Computed values

InSiTe3, sheet by HSEsol -> theoretical largest E_g near the Fermi energy 1.444 eV, theoretical HOMO-LUMO energy gap ΔE_HL 1.444 eV
Zn8CdMgTe10 (P1) by r2SCAN -> theoretical largest E_g near the Fermi energy 1.676 eV, theoretical HOMO-LUMO energy gap ΔE_HL 1.676 eV
cubic magnesium fluorozirconate, substitutional Nb impurity at the Zr site, substitution level 1/4 by sX-LDA -> theoretical largest E_g near the Fermi energy 5.601 eV, theoretical HOMO-LUMO energy gap ΔE_HL 2.159 eV, net spin magnetisation per cell 1 μB, largest local spin magnetic moment μ_spin 0.852 μB
Cd2Ge2P3As (C2) by r²SCAN0 -> theoretical largest E_g near the Fermi energy 2.201 eV, theoretical HOMO-LUMO energy gap ΔE_HL 2.201 eV
Pt2PdCdO6 (Cmmm), substitutional Al impurity at the Cd site, substitution level 1/4 by HSE06 -> theoretical largest E_g near the Fermi energy 1.735 eV, theoretical HOMO-LUMO energy gap ΔE_HL 0.000 eV
Sn3SiO8 (Immm) by vdW-DF-cx -> theoretical largest E_g near the Fermi energy 1.607 eV, theoretical HOMO-LUMO energy gap ΔE_HL 1.607 eV
CaBa3Ge2O8 (P-3m1), substitutional H impurity at the O site (2-fold site), substitution level 1/16 by GW (G0W0@r²SCAN) -> theoretical largest E_g near the Fermi energy 3.390 eV, theoretical HOMO-LUMO energy gap ΔE_HL 2.432 eV
MgZnHfO4 (Imma), neutral Zn-on-Hf antisite, 28-atom cell by HSE06 -> theoretical largest E_g near the Fermi energy 3.547 eV, theoretical HOMO-LUMO energy gap ΔE_HL 0.000 eV, net spin magnetisation per cell 2 μB, largest local spin magnetic moment μ_spin 0.299 μB
Al2Ga2NP3 (P1), neutral missing Al atom (next to 2 N), 32-atom host supercell by HSE06 -> theoretical largest E_g near the Fermi energy 1.573 eV, theoretical HOMO-LUMO energy gap ΔE_HL 0.000 eV
wolframite-type indium orthovanadate by GW (G0W0@r²SCAN) -> theoretical largest E_g near the Fermi energy 2.978 eV, theoretical HOMO-LUMO energy gap ΔE_HL 2.978 eV
Al3BP3As (Pmm2) by BLYP -> theoretical largest E_g near the Fermi energy 0.947 eV, theoretical HOMO-LUMO energy gap ΔE_HL 0.947 eV
Si4C3Ge (Pmc21) by DD-r²SCANH -> theoretical largest E_g near the Fermi energy 1.436 eV, theoretical HOMO-LUMO energy gap ΔE_HL 1.436 eV